HfSnGe2O8 (I-4m2, tetragonal); MACE-MPA-0 (machine-learned potential); shear modulus (Hill average) 74.62 GPa; Young's modulus (Hill average) 198.1 GPa; elastic constant C11 325.5 GPa; elastic constant C12 77.81 GPa; elastic constant C13 133.8 GPa; elastic constant C33 405.0 GPa
wurtzite GaP (P63mc, hexagonal); GFN1-xTB (tight binding); bulk modulus 69 GPa; vs measured: GaP (F-43m): bulk modulus 88 GPa (293 K)
cassiterite (SnO2), +1.5% biaxial strain parallel to (001); PET-MAD-S 1.6 (machine-learned potential) (remark: without LO-TO splitting); highest zone-center phonon 734 cm⁻¹; vs measured: unstrained SnO2 (rutile, P42/mnm): highest zone-centre phonon 776 cm⁻¹ (single crystal, B2g, Raman)
NiCu (P-6m2, hexagonal); revPBE; mean Fermi velocity 3.459 10⁵ m/s; largest spin moment on one atom 0.180 μB
SnGe3 (P-3m1), +3% biaxial strain in the (0001) plane; GGA-PBEsol; lowest optical phonon at the zone centre (negative if imaginary) 36.28 cm⁻¹
LiAuClI (Pmm2); PBE+D3(BJ); density 5.810 g/cm³; mean distance to the nearest neighbour 2.510 Å; lattice constant a 4.319 Å; lattice constant b 4.642 Å; lattice constant c 5.222 Å; mean distance from the Li site to its 2 nearest neighbours 2.367 Å
In2S3 (R-3m, rhombohedral), -1.5% biaxial strain parallel to (0001); DFT-LDA; lowest optical phonon at the zone centre (negative if imaginary) -72.11 cm⁻¹
ordered K0.5Na0.5Cl (P-3m1, trigonal); GGA-PBE; calculated smallest direct gap 4.907 eV